PBEsol on r2SCAN geometries run on added Nb atom in a-WSi₂, atom relaxed after insertion at the largest voids, unweighted mean over sites (remark: the same calculation in r2SCAN missed its lab check; a learned potential made the glass; some hops end in hardly any well; other atoms move most in some hops; single hops understate the barrier to diffusion) finished: activation energy of the lowest-barrier elementary jump = 1.49 eV, solution energy at the transition state of the lowest-barrier hop (bulk Nb reference) = 0.55 eV
r²SCAN run on Bi occupying Au lattice sites at the Σ7 (321)[1̄11] symmetric tilt grain boundary in fcc Au, coverage of 1 Bi per 0.32 nm² of grain boundary, loaded in tension perpendicular to the boundary at 0 K without Poisson contraction, 44-site bicrystal supercell with a smallest lateral dimension of 5.1 Å and boundaries separated by 12 Å, strain referenced to the pristine bicrystal's length (remark: a rearranged structure's, as its atoms slid first) finished: length of the Au–Au bond that lengthens most under the load, at the highest stress = 4.13 Å, largest empty-sphere radius at the maximum stress, measured to nuclear centres = 2.3 Å, maximum transverse slip between neighbouring atoms at the ideal strength point = 0.4 Å
r²SCAN run on amorphous In-Ga-Zn oxide (In:Ga:Zn = 1:3:2), O atom (bonded to 1 In, 1 Ga and 2 Zn; 2.92 Å from the defect) at an O vacancy holding one H (charge +1; as H on metal; the missing O was bonded to 2 Ga and 1 Zn; nearest metals Ga at 1.8 Å, Ga at 1.9 Å, Zn at 2.2 Å, Ga at 2.9 Å and Zn at 3.4 Å) (remark: not checked against measurements; a learned potential made the glass; without the cell's charged background, about 0.2 eV higher per unit of positive charge; with the core hole its sign may differ) finished: initial-state O 1s core-level binding energy shift relative to the O average in the defect-free film = 0.37 eV, defect-induced initial-state shift in the O 1s binding energy of the same atom = 0.07 eV
rev-vdW-DF2 run on (CH₃)₂NNH₂* on CH₂CHCH₂-precovered Rh(111), 3.0 CH₂CHCH₂ nm⁻², 1.01 nm² of surface per periodic cell finished: q_ads (Bader) = 0.21 e, change in surface work function after adsorption = -0.82 eV, largest harmonic frequency of the adsorbed species = 3348 1/cm
r2SCAN on r2SCAN+rVV10 geometries run on bare Ta(110), B atom (in BCl2; bonded to 2 Cl, and to 3 Ta of the surface) of the adsorbed product of the step BCl3 → BCl2* + Cl*, coverage 0.81 per nm² (remark: the product may have lower forms) finished: ground-state QTAIM charge of B = 0.30 e, net Bader charge of the core-ionized boron atom, core-hole charge included = -0.55 e, screening electrons gained by the adsorbate with the core hole (Bader count, which overstates charge transfer) = 1.13
HSE run on V_O + 2H defect close to the orthorhombic Hf₀.₅Zr₀.₅O₂(100)/amorphous SiO₂ interface, located 1.8 Å inside the orthorhombic Hf₀.₅Zr₀.₅O₂ layer from interface 1 (remark: one site in one model; the defect moves or rebonds away from this site; the passivant doesn't stay bonded at the defect; not checked against measurements) finished: binding energy (positive if bound) relative to 2 separate atoms of interstitial H 6.2 Å into the orthorhombic Hf0.5Zr0.5O2 (Fermi level at the VBM of orthorhombic Hf0.5Zr0.5O2) = 0.19 eV, binding energy (positive if bound) relative to 2 separate atoms of interstitial H 6.2 Å into the orthorhombic Hf0.5Zr0.5O2 (Fermi level at mid-gap of orthorhombic Hf0.5Zr0.5O2) = 0.19 eV
HSE06 on r2SCAN geometries run on amorphous In-Ga oxide (In:Ga = 1:1), O atom (bonded to 1 In and 2 Ga at 1.88 to 2.09 Å), defect-free, quenched sample 5 (remark: such values missed their lab check; a learned potential made the glass) finished: NQCC C_Q for ¹⁷O = 4.73 MHz
PBEsol on HSE06 geometries run on hafnon (hafnium(IV) silicate), substitutional Cu impurity at the Hf site, charge 0, spin 3/2, about Cs symmetry, nucleus: Hf with 8 O at 2.08 to 2.27 Å, 3.85 Å from the atom with the most spin (remark: hardly checked against measurements for such a metal; a lower, rearranged state exists; the ground state is unsure; the isotropic part lacks core polarization) finished: Hf-177 isotropic HFCC = -4.39 MHz, dipolar ¹⁷⁷Hf hyperfine coupling constant T (A∥ = a_iso + 2T) = -0.22 MHz
HSE06 + one-dimensional multiphonon theory run on bixbyite indium sesquioxide [Ia3̄, #206], substitutional N impurity at the O site complexed with a missing In atom, at the In site with 6 O neighbors (average distance 2.19 Å), spin moment 0 μB in the +2 charge state and 1 μB in the +1 charge state (remark: it has rearranged away from the named sites; one charge is never the lowest (negative U); from an extrapolated curve; other routes probably dominate; such values missed their lab check badly, and real capture can be far faster) finished: σn(T = 300 K) for direct multiphonon capture of an electron at a defect of charge +2 = 7.8e-19 cm², σn(T = 150 K) for direct multiphonon capture of an electron at a defect of charge +2 = 1.5e-21 cm², σn(T = 450 K) for direct multiphonon capture of an electron at a defect of charge +2 = 1e-17 cm², nonradiative electron capture coefficient at 300 K, direct multiphonon emission, for a center initially in charge state +2 = 1.9e-11 cm³/s, Eσ for electron capture near 300 K, initial charge state q = +2 = 0.20 eV
LC-ωPBE-D3(BJ)/SMD//B3LYP-D4 run on Ge-Ge bond oxidation of Ge(GeH₃)₃-GeH₃ (germanium cluster model) by H₂O₂ with NH₃ in aqueous solution, 3 more explicit waters, c(etchant) = 1 mol/L, etchant preassembled, oxidation in one step (remark: this method missed its lab check) finished: ΔG of the reactant complex vs. separated reactants (25 °C) = 23.9 kJ mol⁻¹, activation Gibbs energy ΔG‡ with respect to separated reactants, 2 Ge–O bonds forming as Ge–Ge and O–O bonds break, with H transfer, 25 °C = 164.3 kJ mol⁻¹, Gibbs free energy of the product complex relative to the separated reactants at 25 °C = -312.1 kJ mol⁻¹
GGA-PBEsol run on antipolar orthorhombic (Pbca) HfO2 with Er on 6.25% of the cation sites and compensating vacancies on 1.56% of the O sites, clamped to the polar phase's (001) plane at -2% biaxial strain, in its own lowest orientation, one quasi-random Hf30Er2O63 cell (remark: not checked against measurements) finished: energy referenced to the polar Pca21 film = -38.1 meV per formula unit
RPBE//rev-vdW-DF2 run on reaction Ni(CH₂CHCH₂)₂* → Ni(CH₂CHCH₂)(CH₂CCH₂)* + H* on Ni-terminated δ-Ni₂Si(100) (b < a < c) with 22.9 Ni per nm² preadsorbed, 1.05 nm² of surface per periodic cell (remark: close to its periodic image, so may depend on the cell's size; an adsorbed state may be short-lived; the program warned about an electronic state; only an estimate, as no saddle converged) finished: intrinsic activation energy of the surface step, from the adsorbed reactant = 1.10 eV